Simulation summary

[PBEsol+DMFT] Cr2Ti2WC5 (R-3m), Bi substituting for W, 1 in 4: long-time d-shell moment in the paramagnet (maximum over sites) = 0.954 Bohr magnetons, largest instantaneous d-shell magnetic moment = 2.117 Bohr magnetons
[r2SCAN meta-GGA] Y2PTe (R-3m), neutral vacant Te site, 28-atom supercell: DOS within ~0.4 eV of EF = 0.387 states/eV per atom
[HSE06 hybrid DFT] ordered In0.8Ga0.2Te (Immm), (100) facet, slab thickness = 8.6 Å: theoretical VBM–CBM gap = 0.00 eV
[r2SCAN meta-GGA] HfCoAl (P31m), neutral Hf-on-Co antisite (9-fold site), 27-atom supercell: average outward movement of the atoms coordinating the defect site = 0.162 Å, maximum displacement of a host atom from its unrelaxed position = 0.399 Å